First-principles data

r2SCAN meta-GGA run on InHf2B2 (space group Cmmm) finished: Hf 5d PDOS at EF (states/eV/Hf atom) = 0.47, In 5s PDOS at EF (states/eV/In atom) = 0.039, In 5p PDOS at EF (states/eV/In atom) = 0.19, B 2p PDOS at EF (states/eV/B atom) = 0.097